First-principles data

C10H8F3NO (space group P-1) by r2SCAN+rVV10 => bulk modulus B_0 12 GPa